Task: estimate the r2SCAN result for a substitutional tin impurity at the germanium site in Ca2 Cu3 Ge1 in #194 (1 of 6 replaced).
Answer: average DOS within approximately ±0.4 eV of the Fermi level 0.398 states/eV per atom

Q: What does HSE06 give for Al1 Cu1 Zr1 in #187?
A: The average DOS within approximately ±0.4 eV of the Fermi level is 0.431 states/eV per atom.